Calculated properties

r2SCAN run on KAgRuF₆ (P312, #149), neutral Kᵢ, 27-atom cell, chemical potentials of the pure elements finished: defect formation energy = -3.08 eV
MACE-MPA-0 (machine-learned potential) run on Mo2InGaO8 (Imm2) finished: V/N = 11.9 Å3/atom
HSE06 run on TiCo (Pnma, #62), neutral Vac_Co, Co-rich environment, 32 atoms per supercell (remark: doubtful: it includes the strain energy of another functional's geometry) finished: defect formation energy = 1.02 eV
r2SCAN+SOC run on TiAgAl2 (I-4m2), neutral Al-on-Ag antisite, 36-atom cell finished: mean density of states in a window of roughly ±0.4 eV centred on EF = 0.722 states/eV per atom
BLYP run on Cs3K3H4F2 (C2) (remark: doubtful: it includes the strain energy of another functional's geometry) finished: K₃H₂F–Cs₃H₂F mixing energy (Immm endmembers as reference) = 22.65 meV per atom
PBEsol run on V5Al3 (I-4m2), (100) surface, 7.4 Å film finished: mean density of states in a window of roughly ±0.2 eV centred on EF = 1.016 states/eV per atom
HSE06 run on Rh₅Ni₄ (I4/mmm, #139) (remark: doubtful: it includes the strain energy of another functional's geometry) finished: formation energy = -0.06 eV per atom
HSE06 run on TaV₂Rh₃Ni₆ (C2/m, #12) finished: mean density of states in a window of roughly ±0.4 eV centred on EF = 0.427 states/eV per atom, VRhNi₂–TaRhNi₂ mixing energy (P4/mmm endmembers as reference) = 10.21 meV per atom